DFT results

[r2SCAN meta-GGA] titanium tantalum vanadium oxide (Ti₂Ta₃V₃O₁₆) (P-1, triclinic) (remark: the magnetic order is undecided): magnetization M = 0.00 Bohr magnetons per atom
[r2SCAN meta-GGA] lithium barium telluride (Li₂BaTe₂) (Pnma, orthorhombic): magnetization M = 0.00 Bohr magnetons per atom